Simulation summary

Calculations on tetragonal Zr2TiGeO8 in #82 with DD-r2SCANH with spin-orbit coupling yield an excess of the least direct gap over the band gap by DD-r2SCANH of 0.30 eV.
Calculations on tetragonal RbLi2I2Br in #115 with DD-r2SCANH with spin-orbit coupling yield an excess of the least direct gap over the band gap by DD-r2SCANH of 0.02 eV.